Simulation summary

compound  symmetry  functional  reciprocal of the direction-averaged inverse hole effective mass [m_0]
aluminum monoxycarbide  P-4m2, tetragonal  mTASK  0.684